Calculated properties

ZrTa3Ga2 (space group Fmm2) by PET-OMAD-S (machine-learned potential) => enthalpy of formation -0.3 eV per atom
AlB2-type TaB2 (space group P6/mmm), Al substituting for Ta, 25% Al by HSE06 hybrid DFT => DOS within ~0.4 eV of EF 0.227 states/eV per atom
AlGa2Y6 (space group P-62m, hexagonal), neutral v_Y (11-fold site), 27 atoms per supercell, pure elements as reference by SOGGA (remark: doubtful: it includes the strain energy of another functional's geometry) => formation enthalpy 2.3 eV
Nb2Ti3CN4 (space group I4mm, tetragonal), neutral v_C, 50 atoms per supercell, pure elements as reference by r2SCAN meta-GGA => formation enthalpy 0.5 eV
Zn3Cd4Se2Te5 (space group R3m, rhombohedral), neutral v_Cd (next to 4 Te), 42-atom host supercell by PBE0 => calculated widest band gap in the vicinity of the Fermi level 0.707 eV, calculated gap between the highest occupied and lowest unoccupied levels 0.000 eV, maximum local spin moment 0.063 μB
CuPt3Ca2As4 (space group C222, orthorhombic), Si_As (site 2 of 3), 1/12 substitution by r2SCAN meta-GGA => a 6.033 Å, lattice parameter b 6.046 Å, unit cell dimension c 10.28 Å, ⟨d⟩ from the doped site to its 4 NNs 2.410 Å, per-atom volume change ΔV/V0 -0.882 %
In7As2Sb5 (space group P1, triclinic) by DFT (PBEsol) => calculated gap between the highest occupied and lowest unoccupied levels 0.000 eV
Hf3Ta4C7 (space group Cm) by DFT (PBEsol) => DOS within ~0.4 eV of EF 0.261 states/eV per atom
ZnHf4N2S (space group P-6m2, hexagonal) by r2SCAN meta-GGA => a 3.270 Å, unit cell dimension c 12.84 Å
TaHf2VC4 (space group R-3m, rhombohedral) by PET-OMAD-S (machine-learned potential) => bulk modulus K 267 GPa
TaNb9 (space group P4/mmm), (101) surface, 9.6 Å film by DFT (PBEsol) => calculated bandgap energy 0.0 eV
ordered In0.5Al0.5P (space group Pm, monoclinic), Pb_In (site 3 of 3), 1/6 substitution by TASK (remark: doubtful) => M_tot per cell 0.111 μB, maximum local spin moment 0.014 μB
HfTiAsP (space group P-3m1), (11-20) surface, 3.6 Å film by r2SCAN meta-GGA (remark: doubtful) => surface energy σ 1.2 J m⁻²
Cr3WNb4N4 (space group P4mm, tetragonal) by DFT (PBEsol) => DOS within ~0.4 eV of EF 0.368 states/eV per atom
HgS (mercuric sulfide) (space group Pmn21, orthorhombic), (100) slab, 3.8 Å slab by HSEsol => absorptance of the freestanding film at 589 nm 2.130 %, absorptance of the freestanding film at 193 nm 8.955 %
AlBiO3 (100) surface (space group Pnma, orthorhombic), 10.8 Å slab by HSE06 hybrid DFT => calculated bandgap energy 3.5 eV